Computed values

Within ωB97M-V/SMD//B3LYP-D4 with no outer waters, the aqueous conversion of H4P2O7 (singlet, closed by a hydrogen bond from an acidic OH to another of its oxygens, protonated at phosphoryl O ×4) to H4P2O7 (singlet, protonated at phosphoryl O ×4) (ligand, in any protonation state: pyrophosphate) (remark: not checked against measurements) is found to have a standard ΔG at 25 °C of 1.4 kJ mol⁻¹.
Within ωB97M-V/SMD//B3LYP-D4 with no outer waters, the aqueous conversion of [Zr(C2O4)2(H2O)4] (square antiprismatic, singlet, ligand bound by 4 carboxyl O) to [Zr(C2O4)2(H2O)3] (capped octahedral, singlet, ligand bound by 4 carboxyl O) (balanced by liquid water; ligand, in any protonation state: oxalate) (remark: not checked against measurements) is found to have a standard ΔG at 25 °C of 12.0 kJ mol⁻¹.
Within ωB97M-V/SMD//B3LYP-D4 with 12 explicit outer waters and a learned potential's vibrations, the aqueous conversion of [Y(C2H5O7P2)(OH)(H2O)6]⁻ (square antiprismatic, singlet, ligand bound by 1 phosphoryl O, protonated at alcohol O and phosphoryl O) to [Y(C2H5O7P2)(OH)(H2O)6]⁻ (capped square antiprismatic, singlet, ligand bound by 2 phosphoryl O, protonated at alcohol O and phosphoryl O) (ligand, in any protonation state: 1-hydroxyethane-1,1-diphosphonate) (remark: not checked against measurements; unsure by about 10 kJ/mol) is found to have a standard ΔG at 25 °C of 39.0 kJ mol⁻¹.
the aqueous conversion of [Cu(C6H5O7)(H2O)3]⁻ (octahedral, doublet, ligand bound by 1 alcohol OH and 2 carboxyl O, protonated at coordinated alcohol O) to [Cu(C6H5O7)(H2O)2]⁻ (square pyramidal, doublet, ligand bound by 1 alcohol OH and 2 carboxyl O, protonated at coordinated alcohol O) (balanced by liquid water; ligand, in any protonation state: citrate) was studied in LC-ωPBE-D3(BJ)/SMD//B3LYP-D4 with no outer waters (remark: not checked against measurements), where its standard ΔG at 25 °C equals -7.4 kJ mol⁻¹.
Within ωB97M-V/SMD//B3LYP-D4 with no outer waters, the aqueous conversion of [Bi(C2H3N3)(OH)(H2O)4]²⁺ (pentagonal pyramidal, singlet, ligand bound by 1 ring N, protonated at ring N) to [Bi(C2H3N3)(OH)(H2O)5]²⁺ (pentagonal bipyramidal, singlet, ligand bound by 1 ring N, protonated at ring N) (balanced by liquid water; ligand, in any protonation state: 1,2,4-triazole) (remark: not checked against measurements) is found to have a standard ΔG at 25 °C of 19.3 kJ mol⁻¹.
Within ωB97M-V/SMD//B3LYP-D4 with no outer waters, the aqueous conversion of [VO(H2O2)(O2)(H2O)3]⁺ (distorted pentagonal bipyramidal, singlet, ligand bound by 2 O and 1 OH, protonated at O and coordinated O) to [V(O2)2(H2O)3]⁺ (pentagonal bipyramidal, singlet, ligand bound by 4 O) (balanced by liquid water; ligand, in any protonation state: peroxide) (remark: not checked against measurements) is found to have a standard ΔG at 25 °C of 21.5 kJ mol⁻¹.
Within r2SCAN-D4/SMD//B3LYP-D4 with no outer waters, the aqueous conversion of [Ba(NH3)(OH)(H2O)6]⁺ (distorted square antiprismatic, singlet) to [Ba(NH3)(OH)(H2O)5]⁺ (capped octahedral, singlet) (balancing H2O in the liquid state) (remark: not checked against measurements) is found to have a standard ΔG at 25 °C of 17.1 kJ mol⁻¹.
Within ωB97M-V/SMD//B3LYP-D4 with no outer waters, the conversion of singlet octahedral [TiCl₅(H₂O)]⁻ to singlet trigonal bipyramidal [TiCl₅]⁻ in aqueous solution (balancing H2O in the liquid state) (remark: not checked against measurements) is found to have a standard ΔG at 25 °C of 19.0 kJ mol⁻¹.
Within ωB97M-V/SMD//B3LYP-D4 with no outer waters, the aqueous conversion of [Ta(C3H7NO2)(OH)5] (octahedral, singlet, ligand bound by 1 carboxyl O, protonated at amine N) to [TaO(C3H7NO2)(OH)3(H2O)] (octahedral, singlet, ligand bound by 1 carboxyl O, protonated at amine N) (balanced by liquid water; ligand, in any protonation state: β-alaninate) (remark: not checked against measurements) is found to have a standard ΔG at 25 °C of 5.1 kJ mol⁻¹.
the aqueous conversion of [YCl2(OH)(H2O)4] (pentagonal bipyramidal, singlet) to [YCl2(OH)(H2O)3] (octahedral, singlet) (balancing H2O in the liquid state) was studied in LC-ωPBE-D3(BJ)/SMD//B3LYP-D4 with no outer waters (remark: not checked against measurements), where its standard ΔG at 25 °C equals -7.3 kJ mol⁻¹.
the aqueous conversion of [Ag(C2O4)(H2O)2]⁻ (roughly tetrahedral, singlet, ligand bound by 2 carboxyl O) to [Ag(C2O4)(H2O)]⁻ (trigonal planar, singlet, ligand bound by 2 carboxyl O) (balanced by liquid water; ligand, in any protonation state: oxalate) was studied in r2SCAN-D4/SMD//B3LYP-D4 with no outer waters (remark: not checked against measurements), where its standard ΔG at 25 °C equals -2.9 kJ mol⁻¹.
the aqueous conversion of [Ba(H3SiO4)(H2O)7]⁺ (dodecahedral, singlet, ligand bound by 1 OH, protonated at O ×2 and coordinated O) to [Ba(H3SiO4)(H2O)6]⁺ (pentagonal bipyramidal, singlet, ligand bound by 1 O, protonated at O ×3) (balanced by liquid water; ligand, in any protonation state: silicate) was studied in LC-ωPBE-D3(BJ)/SMD//B3LYP-D4 with no outer waters (remark: not checked against measurements), where its standard ΔG at 25 °C equals 4.0 kJ mol⁻¹.